DFT results

- chalcopyrite CuGaSe2 in I-42d: B3LYP calculated energy band gap 1.4 eV [experiment: band gap 1.7 eV (chalcopyrite)]